With RPBE, we obtain for diffusion of the Al vacancy along the coincidence interface of NiAl(110) with N-terminated wurtzite AlN(000-1) (matched at 8:11 surface cells, rotated by 12.4°, AlN strained by 3.7% and -2.7%) (remark: the same calculation in r2SCAN missed its lab check; an idealized interface) a defect formation energy at the boundary minus that of the same defect in bulk NiAl of -1.50 eV.